Compound	Symmetry	Case	Theory	Remark	Result
OH-Si(111) (every atop Si site bearing one OH)	-	etch step (*Si)3Si(OH) + HCl(g) → (*Si)3SiCl + H2O(g) (HCl replacing OH), 1.15 nm² cell	transition-state theory on HSE06-D3(BJ)//r2SCAN+rVV10	r2SCAN+rVV10 missed its lab check on barriers; a higher saddle may lie on the way; the saddle covers only a later part of the step	log10 of the elementary-step rate constant in s⁻¹ from the adsorbed state at T = 25 °C 1.0; log10 of the elementary-step rate constant in s⁻¹ from the adsorbed state at T = 250 °C 6.1; log10 of the elementary-step rate constant in s⁻¹ from the adsorbed state at T = 600 °C 8.8
amorphous In-Ga-Zn oxide (In:Ga:Zn = 1:4:1)	-	Ga atom (neighbours O at 1.78, 1.86 and 1.89 Å; H at 1.53 Å; nearest metal Zn at 3.21 Å; 1.53 Å from the defect) at an O vacancy holding one H (charge -1; as H on metal; the missing O was bonded to 3 Ga; nearest metals Ga at 1.6 Å, Ga at 1.7 Å, Ga at 2.1 Å, Ga at 3.4 Å and Ga at 3.5 Å)	LAK ΔSCF on r2SCAN geometries	not checked against measurements; a learned potential made the glass; metals trap two of the electrons, and in HSE06 such forms are almost never as stable as charge +1; without the cell's charged background, about 0.2 eV higher per unit of positive charge	Ga 2p chemical shift in binding energy, referenced to the average of all Ga sites in the defect-free film -0.53 eV
ZrC	Fm3̄m	Si impurity, rich limits set by the pure elements or spontaneous vacancies, ignoring other compounds	DFT-r2SCAN	not checked against measurements	Zr-rich equilibrium activation enthalpy of interstitial diffusion, with its most stable site as the zero of energy 5.46 eV; C-rich equilibrium activation enthalpy of interstitial diffusion, with its most stable site as the zero of energy 4.32 eV
Al(N(CH3)2)2Cp adsorbed on Al/Cu-terminated η2-CuAl(001) (axes b < c < a)	-	-	r2SCAN+rVV10//rev-vdW-DF2	the same calculation in rev-vdW-DF2 missed its lab check; an adsorbate's ring lies on the surface, and has nearly left its metal	formation energy relative to gas-phase Al(N(CH₃)₂)2Cp -3.35 eV; formation energy referenced to solid Al and gas-phase CH₄, NH₃ and H₂ 7.09 eV
bare GaAs (110) substrate	-	N atom (bonded to 2 C and Ta, and to Ga of the surface) of intact adsorbed Ta(NMe2)5, coverage 0.74 per nm²	HSE06 ΔSCF on r2SCAN+rVV10 geometries	its lab check passed, but had no case like this	BE(N 1s) relative to E_vac of the surface prior to adsorption (single-line experimental calibration) 403.19 eV
adsorbate-free AlN(101̄0)	-	reaction PH3(g) → PH2* + H* (dissociative adsorption; PH2 goes to the Al atom and H to the N atom) at two bonded surface atoms (bare Al and bare N), 1.23 nm² cell	transition-state theory on HSE06-D3(BJ)//r2SCAN+rVV10	r2SCAN+rVV10 missed its lab check on barriers	log10 of the barrier-crossing rate in s⁻¹ per vacant site from the gas phase at 1100 °C and 1 Torr 4.2; log10 of the barrier-crossing rate in s⁻¹ per vacant site from the gas phase at 1350 °C and 1 Torr 4.1; log10 of the barrier-crossing rate in s⁻¹ per vacant site from the gas phase at 1600 °C and 1 Torr 4.0; log10 surface reaction rate constant (s⁻¹, from the adsorbed state, 1100 °C) 10.1; log10 surface reaction rate constant (s⁻¹, from the adsorbed state, 1350 °C) 10.6; log10 surface reaction rate constant (s⁻¹, from the adsorbed state, 1600 °C) 11.0
clean Mo(110)	-	band of the bend of CH bonded to two C and two Mo (mixed with the bend of CH bonded to two C and Mo; C-C stretch of CH bonded to two C and Mo; the 4th highest in wavenumber of 7 such; 2 modes per cell) at the reacting site after the step RuCp2 → Ru(C5H5)* + C5H5*, 1.1 nm² cell	rev-vdW-DF2	such values missed their lab check in r2SCAN+rVV10; the product may have lower forms	harmonic freq. (intensity-weighted avg.) 1012 1/cm
amorphous mixed oxide of indium, gallium and zinc in the atomic proportions 3:1:1	-	O atom (bonded to 3 In and 1 Ga; 3.73 Å from the defect) at an O vacancy with one H 4.0 Å away (charge -1; as H on metal; the missing O was bonded to 2 In and 2 Zn; the metals nearest to the vacant site are Ga at 1.6 Å, In at 1.6 Å, Zn at 2.1 Å, Ga at 3.2 Å and Zn at 3.4 Å)	DFT-r2SCAN	not checked against measurements; a learned potential made the glass; it may ionize in a larger cell; metals trap two of the electrons, and in HSE06 such forms are almost never as stable as charge +1; without the cell's charged background, about 0.2 eV higher per unit of positive charge; with the core hole its sign may differ	initial-state O 1s core-level binding energy shift relative to the O average in the defect-free film 0.28 eV; O 1s binding energy shift in the initial-state approximation, relative to the same atom without the defect 0.00 eV